tetragonal LaHf2Ir2 [I4/mmm, #139], (100)-oriented surface, film 4.5 angstroms in thickness / HSE06 hybrid DFT / electron work function 3.49 eV
tetragonal TaPt4 [I4/m, #87], (101)-oriented surface, film 13.3 angstroms in thickness / r2SCAN+SOC / electron work function 5.09 eV
BeCu2GeTe4 [I-4], neutral Ge interstitial, 40-atom cell / HSE06 hybrid DFT / calculated HOMO-LUMO gap 0.629 eV
cubic Co7Al [Fm-3m, #225], substitutional Ir impurity at the Co site (Ir_Co) (next to 12 Co), 1/28 substitution / PBEsol+DMFT / maximum long-time d-shell magnetic moment in the paramagnetic phase 0.739 μ_B / maximum instantaneous local moment of a d shell 1.622 μ_B
monoclinic Pb4SSe3 [C2/m, #12], (010)-oriented surface, film 6.4 angstroms in thickness / HISS (remark: doubtful) / calculated Eg (direct) 0.911 eV
trigonal Sr3Al3SiGeNbO14 [P3, #143] / DFT (PBEsol) / E_onset (α = 10 μm⁻¹) 4.139 eV / optical reflectance for 589 nm light 10.20 % / real refractive index (589 nm) 1.938 / Im(ñ) at 589 nm 0.000 / real refractive index (193 nm) 1.889 / Im(ñ) at 193 nm 0.448
tetragonal CaPdPtGe2 [I-4m2, #119], substitutional Ni impurity at the Pd site (Ni_Pd), 1/5 substitution / r2SCAN meta-GGA / lattice parameter along the a axis 4.288 Å / c lattice constant 10.10 Å / mean dopant–neighbour distance over the 4 closest atoms 2.356 Å / relative variation of the volume per atom -1.192 %
Ge2BiInTe5 [P3m1], Pb substituting for In, 1 in 4 / r2SCAN meta-GGA (remark: doubtful: it includes the strain energy of another functional's geometry) / substitution energy -0.03 eV
cubic Pd2P [Fm-3m, #225], (111)-oriented surface, film 13.0 angstroms in thickness / r2SCAN meta-GGA (remark: doubtful) / density of states within about 0.2 eV of the Fermi energy 0.601 states/eV per atom
orthorhombic Hf2ZrCoCu2Al3 [Amm2, #38], (110)-oriented surface, film 7.5 angstroms in thickness / WC / density of states within about 0.2 eV of the Fermi energy 0.931 states/eV per atom
tetragonal Pd3Ni [I4/mmm, #139], (100)-oriented surface, film 7.6 angstroms in thickness / r2SCAN meta-GGA / magnetic moment per atom 0.53 μB/atom
tetragonal Y2FeIr4P3 [P-4m2, #115], substitutional Ni impurity at the Fe site (Ni_Fe), 1/4 substitution / SevenNet-l3i5 (machine-learned potential) / substitution energy -0.29 eV
tetragonal CdZnSn2As4 [I-4, #82] / revPBE0 / calculated bandgap 1.01 eV
rhombohedral W6Ag [R-3, #148] / vdW-DF-cx / density of states within about 0.2 eV of the Fermi energy 0.579 states/eV per atom
monoclinic AgBO2 [C2/c, #15], (001)-oriented surface, film 5.7 angstroms in thickness / DFT (PBEsol) / ionization energy 6.39 eV
hexagonal La2PdAs2 [P63/mmc, #194], substitutional Ni impurity at the Pd site (Ni_Pd), 1/6 substitution / r2SCAN+rVV10 / substitution energy 0.70 eV
orthorhombic CsCuZnSe2 [Cmme, #67], substitutional S impurity at the Se site (S_Se), dopant: S, 12.5% / DFT (PBEsol) (remark: doubtful: the cells may differ in a second way, such as a distortion that only some of them made, so their differences needn't come from the stated change) / calculated widest DOS gap near the Fermi level EF 1.871 eV / calculated HOMO-LUMO gap 1.871 eV
hexagonal WTe2 [P-6m2, #187], nanosheet, layer number N = 1 / HISS / calculated Eg (direct) 1.509 eV / hole conductivity effective mass (directional harmonic mean) 0.341 m_e
tetragonal HfPd2Ag [P4/mmm, #123], neutral vacant Ag site (Va_Ag), 32-atom supercell / vdW-DF3-opt2 / density of states within about 0.4 eV of the Fermi energy 0.379 states/eV per atom
triclinic In2AsSb [P1, #1], substitutional Ge impurity at the In site (Ge_In) (site 2 of 4), 1/16 substitution / r2SCAN meta-GGA / lattice parameter along the a axis 4.460 Å / unit cell dimension b 7.746 Å / c lattice constant 7.773 Å / mean dopant–neighbour distance over the 4 closest atoms 2.658 Å
orthorhombic Cu2HgSnS4 [Pmn21, #31] / r2SCAN meta-GGA / lattice parameter along the a axis 7.855 Å / unit cell dimension b 6.736 Å / c lattice constant 6.450 Å
rhombohedral HfSc3Zn2Al6 [R3m, #160] / MS0 (remark: doubtful: it includes the strain energy of another functional's geometry) / mixing energy relative to Sc2ZnAl3 and Hf2ZnAl3 in the R-3m structure 12.96 meV per atom
trigonal RuNiCu [P3m1, #156], neutral Ni-on-Cu antisite (Ni_Cu), 27-atom supercell / HISS / density of states within about 0.4 eV of the Fermi energy 0.678 states/eV per atom
tetragonal YSc2Rh3 [P4/mmm, #123], neutral Sc-on-Y antisite (Sc_Y), 24-site supercell, all Δμ = 0 relative to the elemental phases / SevenNet-l3i5 (machine-learned potential) / formation energy -0.29 eV